r2SCAN predicts that an O atom (bonded to 3 Ga; 3.61 Å from the defect) at interstitial H (charge -1; as a hydroxyl; nearest metals Ga at 2.4 Å, Ga at 2.5 Å, Ga at 2.7 Å, Ga at 3.3 Å and Ga at 3.3 Å) in Ga2O3 in the amorphous phase (remark: such values missed their lab check; a learned potential made the glass; metals trap two of the electrons; includes a lasting rearrangement of the glass) has a ¹⁷O QCC (C_Q) of 5.37 MHz and a quadrupolar asymmetry parameter ηQ of 0.38.
HSE06 on r²SCAN geometries gives an O atom (bonded to 2 In and 2 Zn at 1.98 to 2.53 Å) in amorphous oxide of In and Zn in the atomic ratio 5:1 (sample 6, generated by quenching, no defect introduced) (remark: such values missed their lab check; a learned potential made the glass) a ¹⁷O QCC (C_Q) of 2.58 MHz.
HSE06 on r²SCAN geometries predicts that an O atom (bonded to 2 In and 1 Ga at 1.79 to 2.17 Å) in amorphous oxide of In and Ga in the atomic ratio 1:5 (sample 8, generated by quenching, no defect introduced) (remark: such values missed their lab check; a learned potential made the glass) has a ¹⁷O QCC (C_Q) of 5.67 MHz.
r2SCAN predicts that an O atom (bonded to 1 In and 3 Zn at 2.06 to 2.20 Å) in amorphous oxide of In and Zn in the atomic ratio 1:2 (sample 7, generated by quenching, no defect introduced) (remark: such values missed their lab check; a learned potential made the glass) has a ¹⁷O QCC (C_Q) of 4.78 MHz and a quadrupolar asymmetry parameter ηQ of 0.41.
HSE06 on r²SCAN geometries gives an O atom (bonded to 2 In and 2 Ga; 2.73 Å from the defect) at an O vacancy with two H 2.2 and 4.7 Å away (charge +2; as one H on metal and a hydroxyl; the missing O was bonded to 2 In, 1 Ga and 1 Zn; the metals nearest to the vacant site are Zn at 2.0 Å, Ga at 2.1 Å, In at 2.5 Å, In at 2.9 Å and Ga at 3.2 Å) in amorphous In-Ga-Zn oxide (In:Ga:Zn = 1:2:1) (remark: such values missed their lab check; a learned potential made the glass) a ¹⁷O QCC (C_Q) of -2.63 MHz.
HSE06 on r²SCAN geometries gives an O atom (bonded to 1 In and 2 Ga; 2.90 Å from the defect) at an O vacancy with one H 3.7 Å away (charge -1; as H on metal; the missing O was bonded to 1 In and 2 Ga; the metals nearest to the vacant site are In at 1.5 Å, In at 2.0 Å, In at 2.4 Å, In at 3.3 Å and Ga at 3.3 Å) in amorphous In-Ga oxide (In:Ga = 1:1) (remark: such values missed their lab check; a learned potential made the glass; it may ionize in a larger cell; metals trap two of the electrons, and in HSE06 such forms are almost never as stable as charge +1) a ¹⁷O QCC (C_Q) of 5.66 MHz.
r2SCAN gives an O atom (bonded to 2 In and 1 Ga at 1.89 to 2.12 Å) in amorphous mixed oxide of indium, gallium and zinc in the atomic proportions 2:1:1 (sample 8, generated by quenching, no defect introduced) (remark: such values missed their lab check; a learned potential made the glass) a ¹⁷O QCC (C_Q) of 4.87 MHz and a quadrupolar asymmetry parameter ηQ of 0.13.
LAK on r²SCAN geometries gives an O atom (bonded to 3 Ga; 3.05 Å from the defect) at interstitial H (charge -1; as a hydroxyl; nearest metals Ga at 2.4 Å, Zn at 2.4 Å, Zn at 2.5 Å, Ga at 3.0 Å and Ga at 3.4 Å) in amorphous oxide of Ga and Zn in the atomic ratio 2:1 (remark: such values missed their lab check; a learned potential made the glass; metals trap two of the electrons; includes a lasting rearrangement of the glass) a ¹⁷O QCC (C_Q) of 5.49 MHz.
LAK on r²SCAN geometries gives an O atom (bonded to 3 In and 1 Ga; 3.45 Å from the defect) at an O vacancy (charge +2; the missing O was bonded to 1 In, 2 Ga and 1 Zn; nearest metals Zn at 2.4 Å, Ga at 2.5 Å, In at 2.8 Å, Ga at 2.9 Å and Ga at 3.5 Å) in amorphous mixed oxide of indium, gallium and zinc in the atomic proportions 3:2:1 (remark: such values missed their lab check; a learned potential made the glass) a ¹⁷O QCC (C_Q) of -3.60 MHz.
LAK on r²SCAN geometries gives an O atom (bonded to 1 In and 3 Ga; 3.00 Å from the defect) at interstitial H (charge +1; as a hydroxyl; nearest metals Ga at 2.4 Å, In at 2.8 Å, Ga at 2.8 Å, In at 3.0 Å and Ga at 3.1 Å) in amorphous oxide of In and Ga in the atomic ratio 1:2 (remark: such values missed their lab check; a learned potential made the glass) a ¹⁷O QCC (C_Q) of 2.94 MHz.
HSE06 on r²SCAN geometries predicts that an O atom (bonded to 4 In; 3.81 Å from the defect) at interstitial H (charge +1; as a hydroxyl; nearest metals In at 2.6 Å, In at 2.7 Å, In at 2.8 Å, In at 2.9 Å and In at 3.0 Å) in amorphous oxide of In and Zn in the atomic ratio 2:1 (remark: such values missed their lab check; a learned potential made the glass; the sign means little, as η is near 1) has a ¹⁷O QCC (C_Q) of 2.52 MHz.
HSE06 on r²SCAN geometries predicts that an O atom (bonded to 1 Ga and 3 Zn; 3.06 Å from the defect) at an O vacancy holding two H (charge 0; as two H on metals; the missing O was bonded to 2 In, 1 Ga and 1 Zn; nearest metals In at 2.0 Å, In at 2.2 Å, Ga at 2.3 Å, Zn at 2.8 Å and Ga at 3.3 Å) in amorphous mixed oxide of indium, gallium and zinc in the atomic proportions 3:1:2 (remark: such values missed their lab check; a learned potential made the glass; includes a lasting rearrangement of the glass) has a ¹⁷O QCC (C_Q) of -2.72 MHz.
HSE06 on r²SCAN geometries predicts that an O atom (bonded to 2 In and 1 Ga; 3.75 Å from the defect) at an O vacancy holding two H (charge 0; as two H on metals; the missing O was bonded to 2 In and 1 Ga; nearest metals Ga at 1.9 Å, In at 2.0 Å, In at 2.1 Å, In at 3.4 Å and In at 3.8 Å) in amorphous oxide of In and Ga in the atomic ratio 2:1 (remark: such values missed their lab check; a learned potential made the glass; the structure isn't a minimum in HSE06; includes a lasting rearrangement of the glass) has a ¹⁷O QCC (C_Q) of 4.65 MHz.
LAK on r²SCAN geometries predicts that an O atom (bonded to 2 In and 2 Zn; 3.94 Å from the defect) at interstitial H (charge +1; as a hydroxyl; nearest metals Zn at 2.3 Å, Zn at 2.4 Å, In at 2.5 Å, In at 2.7 Å and Zn at 2.9 Å) in amorphous oxide of In and Zn in the atomic ratio 1:5 (remark: such values missed their lab check; a learned potential made the glass) has a ¹⁷O QCC (C_Q) of 2.20 MHz.
HSE06 on r²SCAN geometries gives an O atom (bonded to 2 Ga and 1 Zn at 1.84 to 1.95 Å) in amorphous mixed oxide of indium, gallium and zinc in the atomic proportions 1:1:2 (sample 7, generated by quenching, no defect introduced) (remark: such values missed their lab check; a learned potential made the glass) a ¹⁷O QCC (C_Q) of 4.87 MHz.
HSE06 on r²SCAN geometries gives an O atom (bonded to 2 Ga and 2 Zn at 1.83 to 2.14 Å) in amorphous mixed oxide of indium, gallium and zinc in the atomic proportions 1:4:1 (sample 5, generated by quenching, no defect introduced) (remark: such values missed their lab check; a learned potential made the glass) a ¹⁷O QCC (C_Q) of -2.86 MHz.
HSE06 on r²SCAN geometries predicts that an O atom (bonded to 2 In and 1 Ga; 2.45 Å from the defect) at an O vacancy holding two H (charge 0; as two H on metals; the missing O was bonded to 2 In, 1 Ga and 1 Zn; nearest metals Zn at 2.1 Å, Ga at 2.1 Å, In at 2.2 Å, In at 2.3 Å and In at 3.4 Å) in amorphous In-Ga-Zn oxide (In:Ga:Zn = 5:1:3) (remark: such values missed their lab check; a learned potential made the glass) has a ¹⁷O QCC (C_Q) of 4.82 MHz.
r2SCAN gives an O atom (bonded to 2 Ga at 1.81 to 1.82 Å) in amorphous mixed oxide of indium, gallium and zinc in the atomic proportions 1:3:2 (sample 8, generated by quenching, no defect introduced) (remark: such values missed their lab check; a learned potential made the glass) a ¹⁷O QCC (C_Q) of -4.73 MHz and a quadrupolar asymmetry parameter ηQ of 0.63.
LAK on r²SCAN geometries gives an O atom (bonded to 1 In and 3 Zn; to 1 In and 2 Zn without the defect; 3.88 Å from the defect) at interstitial H (charge -1; as a hydroxyl; nearest metals Zn at 2.3 Å, In at 2.5 Å, Zn at 2.5 Å, Zn at 2.7 Å and In at 3.0 Å) in amorphous oxide of In and Zn in the atomic ratio 1:1 (remark: such values missed their lab check; a learned potential made the glass; it may ionize in a larger cell; metals trap two of the electrons, and in HSE06 such forms are almost never as stable as charge +1; includes a lasting rearrangement of the glass) a ¹⁷O QCC (C_Q) of -3.61 MHz.
r2SCAN gives an O atom (bonded to 2 In and 2 Zn; 3.22 Å from the defect) at an O vacancy holding one H (charge -1; as H on metal; the missing O was bonded to 1 Ga and 3 Zn; nearest metals Ga at 1.8 Å, Zn at 1.9 Å, Zn at 2.5 Å, Zn at 2.9 Å and Zn at 3.3 Å) in amorphous mixed oxide of indium, gallium and zinc in the atomic proportions 2:1:3 (remark: such values missed their lab check; a learned potential made the glass; it may ionize in a larger cell; metals trap two of the electrons, and in HSE06 such forms are almost never as stable as charge +1) a ¹⁷O QCC (C_Q) of 2.79 MHz and a quadrupolar asymmetry parameter ηQ of 0.14.
LAK on r²SCAN geometries predicts that an O atom (bonded to 1 Ga and 2 Zn; 3.34 Å from the defect) (the lower in coupling of 2 such) at interstitial H (charge +1; as a hydroxyl; nearest metals Zn at 2.4 Å, Ga at 2.5 Å, Zn at 2.6 Å, Zn at 2.6 Å and Zn at 2.8 Å) in amorphous oxide of Ga and Zn in the atomic ratio 1:5 (remark: such values missed their lab check; a learned potential made the glass; includes a lasting rearrangement of the glass) has a ¹⁷O QCC (C_Q) of 4.49 MHz.
HSE06 on r²SCAN geometries predicts that an O atom (bonded to 1 In, 2 Ga and 1 Zn; 3.18 Å from the defect) at two interstitial H from a split H2 (charge 0; as one H on metal and a hydroxyl; the metals nearest to either H are Zn at 1.7 Å, Zn at 1.8 Å, Ga at 2.3 Å, Zn at 2.5 Å and In at 2.7 Å) in amorphous mixed oxide of indium, gallium and zinc in the atomic proportions 1:3:6 (remark: such values missed their lab check; a learned potential made the glass) has a ¹⁷O QCC (C_Q) of -2.24 MHz.
LAK on r²SCAN geometries gives an O atom (bonded to 2 Ga and 1 Zn; 3.29 Å from the defect) at interstitial H (charge +1; as a hydroxyl; nearest metals Ga at 2.4 Å, Ga at 2.4 Å, Ga at 2.6 Å, Zn at 2.7 Å and Zn at 3.1 Å) in amorphous oxide of Ga and Zn in the atomic ratio 5:1 (remark: such values missed their lab check; a learned potential made the glass) a ¹⁷O QCC (C_Q) of 3.98 MHz.
LAK on r²SCAN geometries gives an O atom (bonded to 1 In, 2 Ga and 1 Zn; 3.59 Å from the defect) at an O vacancy (charge 0; the missing O was bonded to 1 In, 1 Ga and 1 Zn; nearest metals In at 1.8 Å, Ga at 2.0 Å, Zn at 2.2 Å, In at 3.3 Å and In at 3.5 Å) in amorphous mixed oxide of indium, gallium and zinc in the atomic proportions 2:3:1 (remark: such values missed their lab check; a learned potential made the glass; includes a lasting rearrangement of the glass) a ¹⁷O QCC (C_Q) of -3.11 MHz.